DFT results

[PBE] wurtzite InN (P63mc), (11-20) surface, 10.6 Å film: ionization energy = 5.29 eV
[r2SCAN] Sn2GeSiO8 (Cmmm), In substituting for Ge, 1 in 4: substitution energy = 1.81 eV
[PBE] rhombohedral As2FeAlO6 (R3m): formation energy = -1.52 eV per atom
[optB88-vdW] Si7C (P-1), N substituting for C, 1 in 4 (remark: doubtful: it includes the strain energy of another functional's geometry): substitution energy = -0.91 eV
[LAK] W2MoS4Se2, Fe substituting for W (next to 6 S) in a sheet, 25% Fe: ionization energy = 5.23 eV
[PBEsol] LaC2, (110) film, about 14 Å thick, with Y for the outermost La: work function = 2.87 eV
[rVV10] WV3S4Te4 (P3m1), I substituting for Te (site 3 of 4), 25% I: lattice constant a = 3.401 Å, lattice constant c = 26.38 Å, mean distance from the doped site to its 3 nearest neighbours = 2.704 Å, change in volume per atom = 0.683 %
[PBE] orthorhombic CuAuPtCo (Pmm2): lattice constant a = 2.786 Å, lattice constant b = 3.670 Å, lattice constant c = 5.594 Å, density = 14.94 g/cm³, mean distance to the nearest neighbour = 2.637 Å, shortest distance between two atoms = 2.608 Å